ZnGeN2 (space group P3m1, no. 156), cell parameters taken from ZnSiN2; PBE+D3; lowest optical phonon at the zone centre (negative if imaginary): 96.91 cm⁻¹
YSc2InN4 (space group P2/m); DFT-PBEsol; hole mass (harmonic mean over directions): 0.393 m_e; shear modulus (Hill average): 125.4 GPa; Young's modulus (Hill average): 308.4 GPa
hcp Pd; GFN1-xTB (tight binding); energy relative to the fcc structure: 12.17 meV/atom
Zr2InC MAX phase (space group P63/mmc, no. 194), +1.5% biaxial strain parallel to (0001); DFT (r2SCAN); lattice constant a: 3.414 Å; lattice constant c: 14.92 Å; density: 6.819 g/cm³; mean distance to the nearest neighbour: 2.538 Å; shortest distance from Zr to its first shell of neighbours: 2.322 Å; longest distance from Zr to its first shell of neighbours: 2.322 Å; vs measured: unstrained Zr2InC (MAX phase, P63/mmc): a = 3.34, c = 14.91 Å; unstrained Zr2InC (P63/mmc): density = 7.1 g/cm³ (theoretical density from lattice parameters)
PbSe, two-dimensional (2D) nanosheet; DFT (r2SCAN); electron effective mass: 0.14 electron masses
Li3SbTe4 (space group Pmm2, no. 25); PBE+D3 (remark: doubtful: it includes the strain energy of another functional's geometry); energy relative to the I-42m order: 96.77 meV/atom
Ni4AgAuSn2 (space group R3m, no. 160); DFT-PBEsol; formation energy: 0.03 eV per atom
GaAlSe3 (space group Cm); PBE+D3(BJ) (remark: doubtful: it includes the strain energy of another functional's geometry); formation energy: -0.62 eV per atom